compound  space group  theory  ΔE(VB1–VB2) [eV]
3R-MoSeS  R3m  r2SCAN+rVV10  1.80
Ag₃SbS₄  #121  r²SCAN  0.00
C₁₆H₁₉BrN₂O₂  #4  r2SCAN+rVV10  0.00
C12H28O4P2Se4  P-1  r2SCAN+rVV10  0.21
Nb₃TeI₄Cl₃  #156  r2SCAN+rVV10  0.00
RbAg2AsS4  I222  r2SCAN+rVV10  1.09
Cs₂CdCl₃F  #71  r2SCAN+rVV10  0.09
Cs3LiF4  C2/m  r²SCAN  0.00
KNa2IrBr6  R3  r2SCAN+rVV10  0.00
KNdSiS₄  #4  r2SCAN+rVV10  0.07
SrAgAs  P63/mmc  r²SCAN  0.00
Ca₂GaSbO₆  #14  r²SCAN  0.00
K₃NdBi₂Se₆  #12  r2SCAN+rVV10  0.12
ZnSnP₄O₁₂  #15  r²SCAN  0.90
AgPtO2  P2/m  r²SCAN  0.20
C₇H₆N₂S₂  #14  r2SCAN+rVV10  0.10